With PBE, we obtain for ZrTaC<sub>2</sub> (11-20) (R-3m) (6.4-Å-thick slab) (remark: doubtful: it includes the strain energy of another functional's geometry) a surface energy σ of 3.31 J/m^2.
With r²SCAN+rVV10, we obtain for Rh-site Pd in RhCd<sub>2</sub> (P4/mmm) (25% Pd-doped, under -0.8% (001) epitaxial strain) a density of electronic states g(E) within roughly 0.4 eV on either side of the Fermi level of 0.291 states/eV per atom.
Calculations on a neutral C vacancy (site 1 of 8) in TiSiC2 (P3m1) (48-atom cell, from the pure elements) with LAK (remark: doubtful: it includes the strain energy of another functional's geometry) yield a defect formation enthalpy ΔH<sub>f</sub> of 1.59 eV.
Calculations on wurtzite BP (11-20) (14.4-Å-thick slab) with PBEsol yield an electron affinity of 4.49 eV.
With LDA, we obtain for Cu<sub>2</sub>ClBr (0 1 0) (Pmc2<sub>1</sub>) (13.2-Å-thick slab) an electron affinity of 4.40 eV.
With PBEsol, we obtain for MnP-type NiGe a density of electronic states g(E) within roughly 0.2 eV on either side of the Fermi level of 0.298 states/eV per atom.
Calculations on a two-dimensional crystal of W<sub>2</sub>MoTe<sub>4</sub>Se<sub>2</sub> with revTPSS yield a formation enthalpy of -0.30 eV atom⁻¹.
Calculations on Cs<sub>3</sub>RbGa<sub>4</sub>S<sub>8</sub> (C2) with r2SCAN yield a volume of 30.9 Å3/atom.
Calculations on the (10-10) surface of 4H-Ge (P63/mmc) (6.9 Å film, hydrogen-capped) with r2SCAN yield a γ (relative to bulk and molecular H<sub>2</sub>) of 0.303 J/m^2.
With PBE, we obtain for CaF<sub>2</sub> (0 1 0) (Pmc2<sub>1</sub>) (8.3-Å-thick slab) an ionization potential of 7.96 eV. Experimentally, CaF2 (Fm-3m) has an ionisation energy of 11.96 eV (printed as work function, counted from valence band top).
Calculations on a two-dimensional crystal of WO<sub>2</sub> (P6<sub>3</sub>/mmc) (3 monolayers) with PBE0@PBE yield a calculated VBM–CBM gap of 2.53 eV.
Calculations on MnFeCo6Pt2Ni6 (I-42m) with PBEsol yield a ρ of 11.19 g/cm³, a mean NN distance of 2.477 Å, a lattice constant a of 5.025 Å, a c-axis length of 14.19 Å, a mean bond length at the Fe site for 12-fold coordination of 2.480 Å and a mean bond length at the Mn site for 12-fold coordination of 2.489 Å.
Calculations on a two-dimensional crystal of InGaSSe (R3m) (3 monolayers) with PBE+D3 (remark: doubtful) yield an electron affinity of 3.92 eV.
Calculations on the (11-20) surface of Ga2AlAsSb2 (P3m1) (4.2 Å film) with HSE06 yield an ionization potential of 5.51 eV.
With PBEsol, we obtain for O-site N (site 2 of 4) in HfZrO<sub>4</sub> (Pc) (x_N = 6.25%) a net spin magnetisation per cell of 0.999 Bohr magnetons and a maximum atom-resolved spin moment of 0.423 Bohr magnetons.
Calculations on Sb-site Si in FeSb (Cmcm) (1 in every 16 substituted) with PBEsol yield a lattice constant a of 3.937 Å, a lattice parameter b of 6.757 Å, a c-axis length of 4.977 Å, a mean distance between the dopant and its 6 nearest neighbours of 2.451 Å and a change in cell volume per atom of -1.503 %.